{"formula": "CsCl-type CdNd", "xc": "DFT (r2SCAN)", "remark": "4f moments left out", "net magnetization [μB per atom]": 0.26}
{"formula": "rubidium tellurite (Rb₂TeO₃)", "sg": "#12", "xc": "DFT (r2SCAN)", "net magnetization [μB per atom]": 0.00}
{"formula": "Cu2CdSnTeSe3", "sg": "Cm", "xc": "DFT (r2SCAN)", "bulk modulus B0 [GPa]": 57}
{"formula": "Zn₂AgTlS₄", "sg": "#121", "xc": "DFT (r2SCAN)", "heat of formation [eV per atom]": -0.58}
{"formula": "HfZr3N4", "sg": "R-3m", "case": "(01-15) surface", "xc": "DFT (r2SCAN)", "specific surface energy [J/m²]": 1.95}
{"formula": "ZnTiNb2O8", "sg": "P2", "xc": "the study of doping limits (r2SCAN, against HSE06's band edges)", "p-type Fermi-level pinning energy above the valence-band maximum [eV]": 2.39}
{"formula": "lithiowodginite (Ta₃LiO₈)", "case": "neutral O-site vacancy (VO)", "xc": "DFT (r2SCAN)", "total magnetic moment change ΔM upon vacancy formation [μB]": 0.00}
{"formula": "Cu2PS4", "sg": "I-4", "xc": "DFT (r2SCAN)", "bulk modulus B0 [GPa]": 52}